PET-OMAD-S+D3(BJ) (machine-learned potential) run on PtS2 [P63mc], -0.8% biaxial strain in the (0001) plane (remark: doubtful: it relaxed to a cell whose proportions differ from the given one's by over 8%) finished: energy relative to the unstrained cell = 1.416 meV/atom, mean in-plane stress, positive in tension = -1.658 GPa
MACE-MPA-0 (machine-learned potential) run on CaBi2SnO6 [R3, no. 146], ε_[11-20] = +0.5%, uniaxial finished: energy relative to the unstrained cell = 0.054 meV/atom, uniaxial stress, positive in tension = 0.220 GPa
vdW-DF2 run on Sc3BiSeTe5 [Cm], +1% biaxial strain in the (100) plane finished: energy relative to the unstrained cell = 1.370 meV/atom, mean in-plane stress, positive in tension = 0.685 GPa
r2SCAN+D3(BJ)-ATM run on thortveitite (Sc2Si2O7) [C2/m, no. 12], +3% (100) biaxial strain finished: energy relative to the unstrained cell = 16.91 meV/atom, mean in-plane stress, positive in tension = 7.830 GPa
r²SCAN run on B2PAs [I-42d, no. 122], (100) in-plane biaxial strain of +1.6%, no out-of-plane cell relaxation finished: energy relative to the unstrained cell = 7.562 meV/atom, mean in-plane stress, positive in tension = 5.950 GPa
PET-OMat-S (machine-learned potential) run on Cd4HgS4Te [Imm2, no. 44], +1% (001) biaxial strain finished: energy relative to the unstrained cell = 0.767 meV/atom, mean in-plane stress, positive in tension = 0.436 GPa
TPSS run on t-HfO2, +5.4% shear deformation between [001] and [110] finished: energy relative to the unstrained cell = 3.496 meV/atom, shear stress = 1.858 GPa
PBEsol run on SnSi6C [P-42m, no. 111], +2.4% (001) biaxial strain finished: energy relative to the unstrained cell = 8.627 meV/atom, mean in-plane stress, positive in tension = 2.870 GPa
r²SCAN run on Ga5PAs4 [I-4m2, no. 119], +0.8% (001) biaxial strain finished: energy relative to the unstrained cell = 1.130 meV/atom, mean in-plane stress, positive in tension = 1.007 GPa
LDA run on CaAgRhH6 [F-43m, no. 216], +1.5% strain along [001], no Poisson relaxation finished: energy relative to the unstrained cell = 0.683 meV/atom, uniaxial stress, positive in tension = 1.640 GPa
optB88-vdW run on fluorite-type SrCl2, (001) in-plane biaxial strain of -4.5%, no out-of-plane cell relaxation finished: energy relative to the unstrained cell = 37.72 meV/atom, mean in-plane stress, positive in tension = -5.229 GPa
MACE-MPA-0 (machine-learned potential) run on In4Al2P3Sb3 [P3m1, no. 156], ε_[11-20] = -1.6%, uniaxial finished: energy relative to the unstrained cell = 1.474 meV/atom, uniaxial stress, positive in tension = -1.012 GPa
PET-MAD-S 1.6 (machine-learned potential) run on GaAl2B2N5 [Cm, no. 8], +1.8% shear deformation between [001] and [010] finished: energy relative to the unstrained cell = 1.584 meV/atom, shear stress = 3.196 GPa
rVV10 run on W2SnS3Se3 [Cm, no. 8], +0.8% (001) biaxial strain finished: energy relative to the unstrained cell = 0.807 meV/atom, mean in-plane stress, positive in tension = 0.711 GPa
r2SCAN+D3(BJ)-ATM+SOC run on Ba4Hf3O10 [I4/mmm, no. 139], +1.5% shear deformation between [100] and [001] finished: energy relative to the unstrained cell = 0.690 meV/atom, shear stress = 0.959 GPa
r2SCAN+D3(BJ) run on MgCaO2 [R-3m, no. 166], -0.8% (0001) biaxial strain finished: energy relative to the unstrained cell = 1.405 meV/atom, mean in-plane stress, positive in tension = -2.518 GPa